DFT results

Compound; Symmetry; Case; Functional; Remark; Result
(110) orthorhombic GaVO₄ surface; Cmcm, No. 63; 9.2 Å thin film; PBEsol; -; electron affinity 3.80 eV
(110) cubic IrRhZnAl surface; F4̄3m, No. 216; 10.5 Å thin film; vdW-DF3-opt2; -; E_vac − EF 5.08 eV
hexagonal CrSi₂; -; oxygen at the silicon position, 1 of 18 replaced; PBEsol; -; substitution energy 1.60 eV
Zn26FeSe27; F-43m; -; r2SCAN; -; largest single-site spin moment (m_max) 3.438 Bohr magnetons
(001) orthorhombic TlFeBr₄ surface; Pnna, No. 52; 15.2 Å thin film; PBEsol; not the ground state; largest single-site spin moment (m_max) 3.640 Bohr magnetons
(100) double perovskite Sr₂CuWO₆ surface; -; 5.4 Å thin film; PET-OMat-S (machine-learned potential); -; E_surf 0.72 J/m²
(001) NaCl-type NdP surface; -; 11.5 Å thin film; PBEsol; -; "mean nearest-neighbour (NN) spacing 2.854 Å; z_max − z_min of the slab's atomic positions 8.623 Å; shortest nearest-neighbor distance 2.837 Å"
trigonal Hf₂₄Ga₆SiC₁₇; P31m, No. 157; -; r2SCAN; -; mean density of states in a window of roughly ±0.4 eV centred on EF 0.192 states/eV per atom
(100) orthorhombic In₂Sn₅ surface; Immm, No. 71; 5.0 Å thin film; WC; doubtful: it includes the strain energy of another functional's geometry; E_surf 0.46 J/m²
tetragonal CaNi₄Sb₂; I4/mcm, No. 140; -; SevenNet-l3i5 (machine-learned potential); without LO-TO splitting; ω_max(Γ) 253 1/cm
triclinic In₂GaAl₃Sb₆; P1, No. 1; germanium at the aluminum position (site 1 of 2), 1 of 9 replaced; LDA; doubtful: it includes the strain energy of another functional's geometry; substitution energy 1.17 eV
TiAuAl; I4mm; (110) surface, 6.2 Å film; rVV10+SOC; -; E_vac − EF 4.46 eV